Simulation summary

crystal  symmetry  theory  volume [Å³ per atom]
orthorhombic strontium lanthanum vanadium oxide SrLa<sub>3</sub>VO<sub>8</sub>  Cmcm  r2SCAN meta-GGA  16
monoclinic Sc₄IrCl₄  C2/c  r2SCAN meta-GGA  22
orthorhombic BaH<sub>2</sub>At  Fmmm  r²SCAN+rVV10  27
hexagonal Y<sub>3</sub>In intermetallic  P6<sub>3</sub>/mmc  r2SCAN meta-GGA  29